Calculated properties

Formula & System & Functional & Shortest bond from adsorbate C to surface Rh [Å] & Longest C-C bond length within the adsorbate [Å] \\
\hline
ring-C6 adsorbed on Rh(211) & ring-C6: a ring of bare carbon atoms & rev-vdW-DF2 & 2.05 & 1.50 \\